Calculated properties

compound, method, site energy difference (final site minus initial site) [eV], activation barrier Ea for the diffusion jump [eV]
"germanium migration along the Si⁰–Si³⁺–O pathway in model A of the interface between (001) silicon and SiO2 (entry 2, with Si–Si bond length 2.33 Å and Si–O–Si bond angle 124°) under an applied strain of +0.6%", PET-MAD (a learned potential), 0.620, 1.27
"sulfur diffusion via the Si²⁺–O–Si⁴⁺ bridge (across site 20, ∠Si–O–Si = 149°) in Si(001)/SiO2 interface model B strained by +6.0%", PET-MAD (a learned potential), 0.258, 1.24
"B migration along the O–Si⁴⁺–O path in a-SiO2 containing an oxygen vacancy (around site 63, Si–O–Si angles 127° and 147°)", "HSE06 (CP2K, on relaxed structures)", -1.92, 0.594